Computed values

Crystal  Symmetry  System  Functional  Remark  Result
aqueous cleavage of the Si-O bond of Si(CH3)2-O in the ring Si(CH3)2O(SiH2O)2 (a cluster model of a low-k organosilicate) by water  -  +3 explicit H2O, pure H2O, direct, no adduct  ωB97M-V/C-PCM//B3LYP-D4  this method missed its lab check  Gibbs energy barrier at 25 °C (largest rise from the reactants or any minimum reached first) 142.5 kJ/mol; log10 of the Eyring rate per bond in s⁻¹ (25 °C, in pure water) -12.2
dissociation of an isolated SiHBrI molecule into SiHI and Br⁻ upon capture of a free electron  -  -  B2GP-PLYP-D3(BJ)//ωB97X-D3(BJ)  not checked against measurements  thermochemical threshold energy at 0 K -0.56 eV
Al(CH<sub>3</sub>)<sub>3</sub>Cl(ads) → Al(CH<sub>3</sub>)<sub>3</sub>(ads) + Cl(ads) on RhAl(110) with mixed Al/Rh termination  -  -  optB88-vdW//rev-vdW-DF2  this method puts whole depositions too far uphill; a pose with a barely broken bond is lower  reaction energy (each species adsorbed separately) -0.49 eV
HCHO on Si<sub>0.5</sub>Ge<sub>0.5</sub>(100)-(2×1):H, one H on every dimer atom  -  undissociated, 0.82 molecules/nm²  r2SCAN+rVV10  one random arrangement of the alloy; at best metastable, as a reacted form is lower in r2SCAN+rVV10  net Bader charge on the adsorbate -0.04 e; vacuum level shift on adsorption -0.41 eV
a-HfO<sub>2</sub> slab with 6.7 surface OH per nm²  -  reaction O-H* + RuCp2 → O-Ru(C5H5)* + CpH (RuCp2 = bis(cyclopentadienyl)ruthenium), 10 Pa gas pressure, 1.19 nm² cell  transition-state theory on rev-vdW-DF2//r2SCAN+rVV10  this method missed its lab check on sticking probabilities; one patch of a glass that a learned potential made  log10 of the net rate per site in s⁻¹, ignoring competing reactions (150 °C) -14.8; log10 of the net rate per site in s⁻¹, ignoring competing reactions (250 °C) -11.9; log10 of the net rate per site in s⁻¹, ignoring competing reactions (350 °C) -10.0; log10 of the net rate per site in s⁻¹, ignoring competing reactions (450 °C) -8.7
Ti5Si3  P63/mcm  -  RPBE//rev-vdW-DF2  -  harmonic enthalpy of formation at 298 K -0.753 eV/atom
tetragonal (P42/nmc) Hf0.25Zr0.75O2 with Ce on 3.12% of the cation sites  -  stress-free, one quasi-random Zr24Hf7CeO64 cell  DFT-r2SCAN  not checked against measurements  mean optical permittivity 5.07
CoSi  P213  Rh on Co's site  DFT-PBEsol  not checked against measurements  formation energy relative to that of Rh's most stable site (extreme Co-rich limit, where a native defect costs no energy) 0.00 eV; formation energy relative to that of Rh's most stable site (extreme Si-rich limit, where a native defect costs no energy) 0.00 eV; formation energy relative to that of Rh's most stable site (chemical potentials midway between their two extremes) 0.00 eV
W(110) (clean surface)  -  MoF6 adsorbed on a full inhibitor layer of pyridine (bound by pyridine → C5H4N* + ½ H2; 4.7 per nm²), 10 Pa gas pressure, 1.48 nm² cell  transition-state theory on rev-vdW-DF2//r2SCAN+rVV10  not checked against measurements; each molecule is taken to wait as the bound ion; the adsorbed precursor is ionized, so this holds only at about one per cell; with estimated vibrations  log10 of the equilibrium fractional coverage by the intact molecule, ignoring reactions (400 °C) 0.0
Ruddlesden-Popper Sr4Ti3O10 with 1 Zr for Ti in 2 formula units  -  stress-free, space group C2/m, the ideal Ruddlesden-Popper cell's axes a ≤ b, single domain at 0 K and fixed strain  DFT (LDA)  the same calculation in r2SCAN+rVV10 missed its lab check  lowest principal static permittivity 39.9; middle principal static permittivity 129; highest principal static permittivity 133
F-43m InP with [Mg_In] = 1.2×10²¹ cm⁻³ (6.25% of In sites)  -  periodically arranged neutral impurities, cell dimensions from r2SCAN+rVV10 for the undoped crystal, no spin-orbit interaction  LAK on r2SCAN geometries  not checked against measurements  Fermi level below the valence band edge 0.239 eV; Fermi level below the conduction band edge 1.940 eV
SiFCH<sub>3</sub>/Mo<sub>3</sub>Si(110) (Si-terminated)  -  -  rev-vdW-DF2  -  shortest bond from adsorbate Si to surface Si 2.46 Å; shortest bond from adsorbate Si to surface Mo 2.47 Å; C-H bond length within the adsorbate 1.10 Å; C-Si bond length within the adsorbate 1.88 Å; Si-F bond length within the adsorbate 1.64 Å
aluminum diboride  P6/mmm  -  RPBE + Boltzmann transport with electron-phonon scattering  the same calculation in r2SCAN missed its lab check on Hall coefficients for a constant mean free path  ordinary weak-field Hall coefficient at 295 K (negative if electron-like) (field along a) -1.73 ×10⁻¹⁰ m³/C; ordinary weak-field Hall coefficient at 295 K (negative if electron-like) (field along c) -0.008 ×10⁻¹⁰ m³/C; ordinary weak-field Hall coefficient at 295 K (negative if electron-like) (averaged over directions) -1.16 ×10⁻¹⁰ m³/C; phonon-limited Hall mobility at 295 K (from the means over directions) 30 cm²/(V s)
H<sub>2</sub>O<sub>2</sub> + Ge(OH)(GeH<sub>3</sub>)<sub>3</sub> → H<sub>2</sub>O + Ge(OOH)(GeH<sub>3</sub>)<sub>3</sub> (in water)  -  1 M undissociated species in pure water, implicit solvent only  LC-ωPBE-D3(BJ)/SMD//B3LYP-D4  checked against only a few measurements  Gibbs energy of reaction at 25 °C 4.5 kJ/mol
clean (2 × 1) Si(001) surface  -  band of the bend of SiH bonded to Ge and two Si (2 modes per cell) at the reacting site after the step SiH3CH3(g) → SiH2CH3* + H* (at the two atoms of one dimer (bare Si and bare Ge)), 2.4 nm² supercell  rev-vdW-DF2  not checked against measurements; the product may have lower forms  infrared intensity (per cell, field normal to the surface) 0.3 km/mol
InGaZnO4  P2/m  N on O's site next to Si on Ga's site, Ga and Zn ordered in rows, charge +2, C1 symmetry, local vibrational mode: the 2nd highest of 3  PBEsol at r2SCAN's lattice  its lab check passed, but had no case like this  harmonic wavenumber 863 cm-1
EtSH adsorbed on bare C54-TiSi2(001)  -  undissociated, 0.64 molecules/nm²  r2SCAN+rVV10  the thin slab distorts; the surface is metastable, as it has a lower form  net Bader charge on the adsorbate -0.03 e; work function change on adsorption -0.47 eV
substitutional chlorine impurity (Cl_O) in an amorphous oxide of Ga and Zn in the atomic ratio 1:2  -  O site with Ga–O = 1.85 Å and Zn–O = 1.97, 2.02, 2.12 Å before defect formation  DFT-r2SCAN  a learned potential made the glass; not checked against measurements; one site in one model  reaction energy of filling the O vacancy (negative if favourable) (from ½Cl2, charge 0 when empty and +1 when filled, Fermi level at the conduction band minimum) -2.25 eV; reaction energy of filling the O vacancy (negative if favourable) (from ½Cl2, charge +2 when empty and +1 when filled, Fermi level at the conduction band minimum) -2.25 eV
SiO<sub>2</sub> film on the Si(111) substrate  -  Si atom (bonded to 3 O at 1.61 to 1.65 Å and 1 Si at 2.45 Å; 1.2 Å from the defect's centre; 5.4 Å into the amorphous SiO2 from the interface) at an O vacancy (charge 0; 5.6 Å into the amorphous SiO2 from the interface) in a stack  HSE06 ΔSCF  atoms' shifts narrowly missed their lab check; one small model of the interface; the frozen core made Si's shifts 12% too large in test molecules; includes this model's interface dipole  core-level Si 2p binding-energy shift (relative to the mean line inside the Si without the defect) 3.38 eV
substitutional nitrogen impurity (N_O) in an amorphous oxide of In and Ga in the atomic ratio 1:2  -  O site, d(Ga–O) = 1.87, 1.88, 2.04 Å in the defect-free cell  HSE06 (relaxed in HSE06)  a learned potential made the glass; not checked against measurements, and a related check on crystals missed; one site in one model  transition level below conduction band (+1/0) 0.82 eV; transition level below conduction band (0/-1) 0.89 eV; transition level above valence band (+1/-1) 2.15 eV; transition level above valence band (+1/0) 2.18 eV; transition level above valence band (0/-1) 2.12 eV
Al on Ta's site in amorphous TaC  -  mean over sites  DFT-r2SCAN  not checked against measurements; a learned potential made the glass  substitution energy (against bulk Al and bulk Ta) 1.79 eV
N adatom overlayer on Pt(111)  -  1.29 nm² surface supercell  optB88-vdW//rev-vdW-DF2  -  mean formation energy per adsorbate (0.8 per nm², against N2(g)) 0.25 eV; mean formation energy per adsorbate (2.3 per nm², against N2(g)) 0.31 eV; mean formation energy per adsorbate (4.7 per nm², against N2(g)) 0.52 eV; mean formation energy per adsorbate (5.4 per nm², against N2(g)) 0.57 eV; mean formation energy per adsorbate (7.0 per nm², against N2(g)) 0.78 eV; mean formation energy per adsorbate (9.3 per nm², against N2(g)) 1.08 eV
orthorhombic-phase Hf<sub>0.5</sub>Zr<sub>0.5</sub>O<sub>2</sub> with TiN(111) top and bottom electrodes  -  O atom (bonded to 3 Ti at 2.18 to 2.25 Å and 2 Zr at 2.26 to 2.27 Å; 1.3 Å outside the electrode's outer plane that the polarization points towards) in a stack  PBEsol ΔSCF on r2SCAN geometries  atoms' shifts narrowly missed their lab check; one small model of the interface; the stack's own moments are left out; the shift's zero is unsure by a few tenths of an eV  core-level O 1s binding-energy shift (relative to the mean line 3 to 5.5 Å from the metal in the orthorhombic Hf0.5Zr0.5O2) -0.09 eV; initial-state part of the O 1s shift (relative to the mean line 3 to 5.5 Å from the metal in the orthorhombic Hf0.5Zr0.5O2) 0.45 eV; final-state (screening) part of the O 1s shift (relative to the mean line 3 to 5.5 Å from the metal in the orthorhombic Hf0.5Zr0.5O2) -0.54 eV
N<sub>2</sub>H<sub>4</sub>(a) → NH<sub>2</sub>NH(a) + H(a) on the Ir(111) surface with a preadsorbed fluorine density of 13.6 atoms/nm²  -  1.03 nm² surface supercell  RPBE//rev-vdW-DF2  any barrier to entering the layer is left out  energy of the transition state relative to the gas-phase reactant -0.72 eV
In-Zn-O in the amorphous phase (In:Zn at. ratio 1:5)  -  O atom (bonded to 4 Zn; to 5 Zn without the defect; 3.97 Å from the defect) at interstitial H (charge -1; as a hydroxyl; nearest metals Zn at 2.3 Å, Zn at 2.3 Å, Zn at 2.6 Å, Zn at 2.7 Å and Zn at 2.9 Å)  HSE06 on r2SCAN geometries  such values missed their lab check; a learned potential made the glass; it may ionize in a larger cell; metals trap two of the electrons, and in HSE06 such forms are almost never as stable as charge +1  quadrupole coupling C_Q of ¹⁷O 2.34 MHz
4H-SiC  P63mc  Ge on Si's site next to interstitial H, 4H polytype, charge 0, spin 1/2, on the quasi-cubic site of Si, about Cs symmetry, nucleus: C with 4 Si at 1.89 to 1.91 Å and 1 H at 2.09 Å, 2.09 Å from the atom with the most spin  DD-PBE0 on HSE06 geometries  this charge is never the stable one  isotropic ¹³C hyperfine coupling a 17.8 MHz; axial ¹³C hyperfine coupling b (A∥ = a + 2b) 4.76 MHz; net spin on the atom (in its Voronoi cell) 0.043 electrons
S substituting for Al at the metastable form of the coincidence interface of Al-terminated θ-CuAl2(001) with N-terminated WC-type TaN(0001)  -  areal solute density 1/1.08 nm⁻², commensurate 3:15 surface cells, θ = 15°, ε(TaN) = 0.1%, -3.7%  DFT-r2SCAN  not checked against measurements; an idealized interface, with no sites tried inside the TaN; the clean interface may be only metastable; a lower structure may exist  segregation energy from a substitutional site in bulk CuAl2 (negative if bound) (most stable site) -1.00 eV
single Ru atom on freestanding monolayer 1H-MoSe<sub>2</sub> with an O_Se substitutional defect in the upper face  -  -  rev-vdW-DF2 on r2SCAN+rVV10 geometries  the same calculation in r2SCAN+rVV10 missed its lab check  binding energy (at its deepest site, against the free atom, positive if bound) 3.38 eV; energy relative to the free atom (at the transition state for passing through) -1.98 eV; energy relative to an adatom on the pristine sheet (at its deepest site) -0.58 eV; energy relative to an adatom on the pristine sheet (at the transition state for passing through) 0.82 eV
the reaction AlH3(N(CH3)3)* → AlH3* + N(CH3)3* on Mo(110)  -  -  RPBE//rev-vdW-DF2  this method puts whole depositions too far uphill  reaction energy (each species adsorbed separately) 0.84 eV
single Ru adatom on Cu(111) with Bi in a quarter of its top layer  -  -  RPBE  not checked against measurements; the adatom is metastable, as it's lower once it enters or rearranges the surface; the saddle is unconfirmed; functionals disagree on its spin; the added element's arrangement is assumed  hopping diffusion barrier in the easiest direction 0.564 eV
In-Ga-O in the amorphous phase (In:Ga at. ratio 1:1)  -  O atom (bonded to 4 In; 2.85 Å from the defect) at an O vacancy (charge 0; the missing O was bonded to 1 In and 2 Ga; nearest metals Ga at 1.6 Å, In at 1.6 Å, Ga at 2.7 Å, Ga at 3.0 Å and In at 3.2 Å)  HSE06 on r2SCAN geometries  such values missed their lab check; a learned potential made the glass  quadrupole coupling C_Q of ¹⁷O 1.79 MHz
gas-phase dissociative electron attachment e⁻ + Ir(EtCp)(C2H4)2 → Ir(EtCp)(C2H4)⁻ + C2H4  -  -  B2GP-PLYP-D3(BJ)//ωB97X-D3(BJ)  not checked against measurements  thermochemical threshold energy at 0 K 1.42 eV